Calculated properties

amorphous In-Ga-Zn oxide (In:Ga:Zn = 4:2:3), 12 O atoms (those within 4 Å of the defect) at interstitial H (charge -1; as H on metal; nearest metals In at 1.9 Å, In at 1.9 Å, Ga at 2.8 Å, Ga at 2.9 Å and In at 3.2 Å) by r²SCAN (remark: not checked against measurements; a learned potential made the glass; usually not the lowest form at this charge; without the cell's charged background, about 0.2 eV higher per unit of positive charge) → mean initial-state O 1s binding-energy shift (relative to the same atoms without the defect) -0.15 eV